{"formula": "reaction Ru(C2H4)Cp(CO)2* → RuCp(CO)2* + C2H4* on Ru(10-11)", "xc": "harmonic transition-state theory on RPBE//rev-vdW-DF2", "remark": "a ligand is bound by another atom than usual; DFT didn't follow the whole path", "log10(k_1/s⁻¹), forward step, T = 200 °C": 4.8, "log10(k_1/s⁻¹), forward step, T = 300 °C": 6.2, "log10(k_1/s⁻¹), forward step, T = 400 °C": 7.2}